Within PBE+D3(BJ), WVS2Se2 (P3m1) (+1% biaxial strain in the (0001) plane) is found to have a DOS within ~0.2 eV of EF of 0.248 states/eV per atom, a spin polarisation of the electronic states near the Fermi level of -51.25 %, a largest on-site spin moment of 0.750 μ_B, an elastic strain energy of 2.567 meV/atom and an avg. in-plane stress (+ = tension) of 2.314 GPa.
MnFePt6 (P4/mmm) was studied in LAK, where its net magnetization equals 1.28 μ_B/atom.
Within DFT-PBEsol, Mg2CdZnO4 (P4mm) (remark: without LO-TO splitting) is found to have a top zone-centre optical mode of 561 cm^-1.
Li2TaNbO6 (R3) ((0001) in-plane biaxial strain of +2%, no out-of-plane cell relaxation) was studied in SevenNet-0 (machine-learned potential), where its elastic strain energy equals 5.873 meV/atom and its avg. in-plane stress (+ = tension) equals 4.035 GPa.
Within PBEsol+D3, ordered In0.25Ga0.75Se (P3m1) is found to have a cell volume per atom of 24.6 Å^3/atom.
Within DFT-PBE, HfVSe4 (R-3m) (remark: doubtful: it includes the strain energy of another functional's geometry) is found to have a formation energy of -0.65 eV per atom.
Within DFT-r2SCAN, a two-dimensional crystal of CaH2O2 is found to have an electron affinity (EA) of 0.76 eV.
NaLiB2O4 (I-4) (I-4 order with 33% unlike pairs) was studied in MACE-MPA-0 (machine-learned potential), where its formation energy equals -2.38 eV per atom.
Ga3PAs2 (P63mc) (-0.8% biaxial strain in the (10-10) plane) was studied in HSE06@PBE, where its calculated bandgap energy equals 1.45 eV.
When unstrained InGaZnO4 (R-3m) is measured, the band gap is 3.5 eV (single crystal). InGaZnO4 (R3m) (uniaxial [11-20] strain of -2%) was studied in DFT-PBEsol, where its calculated minimum vertical band gap equals 1.107 eV.
WMoO4 (P-6m2) (-1% biaxial strain in the (0001) plane) was studied in DFT (LDA), where its electron effective mass equals 0.61 m_0.
Within DFT-PBEsol, Cs4V2S5 (Cm) (-2.4% biaxial strain in the (010) plane, other dimensions held) is found to have a net magnetization of 0.36 μ_B/atom.